Simulation summary

Within r²SCAN+rVV10, the etch step (*Ge)2(*GeH)Ge(OH) + H2O(g) + H2O(g) → (*Ge)2Ge(OH)2 + *GeH2 + H2O(g) (H2O breaking the Ge-Ge dimer bond, with a second H2O as the proton's relay) on Ge(100)-(2×1) saturated with coadsorbed OH and H (one of each per dimer, OH in a same-side arrangement along the row) (at the Ge whose 2.51 Å bond ruptures, initially bound to O at 1.80 Å and to Ge at 2.44, 2.45 and 2.51 Å, lateral cell area 1.28 nm²) is found to have a change in outward dipole moment per cell after the reaction step and removal of any gaseous product, relative to the surface before the step of 0.01 e Å.
Within r²SCAN+rVV10, the etch step (*Si)SiF3 + H2O(g) → *SiH + SiF3(OH)(g) (H2O breaking the last Si-Si back bond; once the site has reacted with 2 F2) on Si(110), with one F on each top Si atom (1.25 nm² cell) is found to have a μ_⊥(TS) − μ_⊥(initial surface) per cell, positive toward the vacuum of 0.32 e Å, a Hirshfeld partial charge on the reacting oxygen in the transition state of -0.14 e and a Hirshfeld partial charge on the reacting hydrogen in the transition state of 0.15 e.